Task: estimate the PBE result for orthorhombic TiNiGeSi (Pmn2₁) (sheared by +2.25% between the [001] and [100] axes).
Answer: mean NN distance 2.430 angstrom, distance from silicon to the closest atom in its first coordination shell 2.347 angstrom and longest Si bond length in the first coordination shell 2.666 angstrom

Q: What does rSCAN give for IrSi2 (Fm-3m) (+2.4% uniaxial strain along [001])?
A: The calculated band-gap energy is 0.00 eV.